At the DFT-HSE06 level, PtK<sub>2</sub>H<sub>4</sub> (space group P4<sub>2</sub>/mnm, No. 136) shows a computed smallest direct gap of 4.417 eV.
According to DFT-PBEsol, a substitutional rhenium impurity at the titanium site (site 2 of 2) in D024 Pd<sub>3</sub>Ti (space group P6<sub>3</sub>/mmc, No. 194) (substitution level 1/12) has a density of states within about 0.4 eV of the Fermi level of 0.526 states/eV per atom, a spin polarisation near the Fermi level of 13.76 %, a net spin moment of the cell of 2.86 μB and a largest spin moment on one atom of 1.279 μB.
According to DFT-HSE06, Rh<sub>2</sub>Co<sub>3</sub>SrP<sub>2</sub> (space group Cm, No. 8) has a volume of 14 Å³/atom.
According to HISS+SOC, a two-dimensional (2D) nanosheet of Au<sub>2</sub>MgF<sub>8</sub> (space group C2/m, No. 12) (1 ML) has a computed band gap of 5.3 eV.
At the HSE06+D3 level, TiZr<sub>2</sub>Se<sub>6</sub> (space group C2/m, No. 12) shows a computed band gap of 0.6 eV.
At the DFT-r2SCAN level, the (11-20) surface of Al3B2As5 (space group R3m) (5.6 Å film) shows a computed band gap of 0.3 eV.
At the MS-B86bl level, a substitutional lanthanum impurity at the barium site in Al<sub>2</sub>Au<sub>2</sub>MgBa (space group P-3m1, No. 164) (substitution level 1/9) (remark: doubtful: it includes the strain energy of another functional's geometry) shows a substitution energy of -0.2 eV.
According to DFT-PBEsol, HgCd<sub>2</sub>S<sub>2</sub>Te (space group I-4m2, No. 119) has a formation energy of -0.4 eV/atom.
At the DFT-r2SCAN level, a (10-11)-oriented film of In<sub>4</sub>Rh<sub>2</sub>Ir (thickness: approx. 8 Å, indexing: ordered cell, substitution: Al for outermost In) shows a work function of 4.2 eV.
According to DFT-HSE06, the MnKF<sub>4</sub>(010) surface (space group P2<sub>1</sub>/c, No. 14) (thickness t = 7.7 Å) has a surface energy of 0.3 J/m2.
At the DFT-HSE06 level, a neutral vacant platinum site in PtSn<sub>3</sub>S<sub>4</sub>Se<sub>4</sub> (space group P3m1, No. 156) (48-atom supercell, referenced to the pure elements) (remark: doubtful: it includes the strain energy of another functional's geometry) shows a formation energy of 6.1 eV.
At the r²SCAN+SOC level, V substituting for Ti in TiMo3Si2C6 (space group P3m1) (1 in 4) shows a density of states within about 0.4 eV of the Fermi level of 0.435 states/eV per atom.
According to DFT (LDA), In substituting for B in Mg3BN3 (space group P4/mmm) (1 in 8) (remark: doubtful: it includes the strain energy of another functional's geometry) has a substitution energy of 4.9 eV.
According to DFT-HSE06, Mg3Zr2Ga3 (space group Pmmm) has a density of states within about 0.4 eV of the Fermi level of 0.288 states/eV per atom.
According to LAK, a substitutional nitrogen impurity at the oxygen site (5-fold site) in TiCa<sub>6</sub>O<sub>8</sub> (space group Fm-3m, No. 225) (with 12.5% nitrogen) has a net spin moment of the cell of 1 μB.
According to DFT-r2SCAN, a substitutional selenium impurity at the bromine site (site 2 of 2) in K<sub>2</sub>RbSbBr<sub>6</sub> (space group R3, No. 146) (substitution level 1/18) has a substitution energy of 2.4 eV.
At the DFT-r2SCAN level, the Pt<sub>2</sub>Fe(10-10) surface (space group P-62m, No. 189) (thickness t = 6.4 Å) shows a surface energy of 1.9 J/m2.
According to DFT-PBEsol, the (100) monoclinic TlAsSe3 surface (space group P21) (thickness t = 19.1 Å) has an ionization potential of 4.7 eV.
At the DFT-r2SCAN level, the Ga<sub>2</sub>TaTi<sub>3</sub>C<sub>2</sub>(11-20) surface (space group P3m1, No. 156) (thickness t = 6.1 Å) shows a density of states within about 0.2 eV of the Fermi level of 0.586 states/eV per atom.
At the DFT-r2SCAN level, the (100) surface of Cs2RhF4Cl2 (space group I4/mmm) (13.8 Å film) shows a computed band gap of 0.3 eV.
At the DFT-r2SCAN level, the AlZn<sub>2</sub>SrSi(100) surface (space group I4mm, No. 107) (thickness t = 6.4 Å) shows a work function of 3.7 eV.
At the DFT-r2SCAN level, Ag substituting for Ru (site 3 of 4) in Ru7Rh2Pt (space group P-6m2) (4.76% Ag) shows a lattice constant a of 2.716 Å, a lattice constant c of 21.66 Å, a mean distance from the doped site to its 12 nearest neighbours of 2.715 Å and a change in volume per atom of 0.680 %.
At the DFT-PBEsol level, a substitutional yttrium impurity at the scandium site in MnSc<sub>2</sub>S<sub>4</sub> (space group I4<sub>1</sub>/amd, No. 141) (substitution level 1/8) (remark: not the ground state) shows a substitution energy of -0.2 eV.
At the DFT-PBEsol level, BiPd<sub>2</sub>Zr<sub>4</sub>Sb<sub>5</sub> (space group I-42m, No. 121) shows a formation energy of -0.6 eV/atom.
According to mBEEF, a neutral Sr vacancy (next to 3 Ag and 2 Pd) in Sr7Pd2Ag2 (space group Imm2) (33-atom cell) (remark: doubtful: a label or description may not fit the structure that was computed) has a density of states within about 0.4 eV of the Fermi level of 0.556 states/eV per atom.
According to HISS+SOC, the Pb<sub>4</sub>SSe<sub>2</sub>Te(110) surface (space group P4/mmm, No. 123) (thickness t = 15.4 Å) has a computed band gap of 0.3 eV.
At the DFT-r2SCAN level, M-type GdTaO4 (space group C2/c) shows a largest spin moment on one atom of 6.751 μB.
At the DFT-PBEsol level, GaSi<sub>2</sub>GeC<sub>3</sub>N (space group Pm, No. 6) shows a mean electronic relative permittivity of 7.036 and a long-wavelength refractive index (mean over directions) of 2.653.
According to DFT-PBEsol, the NiCo<sub>5</sub>Mn<sub>6</sub>(001) surface (space group Immm, No. 71) (thickness t = 6.0 Å) has a work function of 4.8 eV.
At the r²SCAN+D3(BJ) level, a two-dimensional (2D) nanosheet of Mo<sub>2</sub>SeTe<sub>3</sub> (space group Pm, No. 6) (3-layer slab) shows a mean distance to the nearest neighbour of 2.641 Å, a height between the outermost atoms of 17.88 Å and a mean spacing of the layers of 6.997 Å.
According to DFT-r2SCAN, a substitutional gallium impurity at the mercury site in HgIn<sub>4</sub>SeTe<sub>2</sub> (space group P2/m, No. 10) (substitution level 1/4) has a density of states within about 0.4 eV of the Fermi level of 0.336 states/eV per atom.
According to DFT-PBEsol, the Ga<sub>3</sub>Co<sub>2</sub>V(110) surface (space group P4/mmm, No. 123) (thickness t = 3.9 Å) has a mean distance to the nearest neighbour of 2.440 Å, a distance between the film's outermost nuclei of 2.286 Å and a shortest distance between two atoms of 2.430 Å.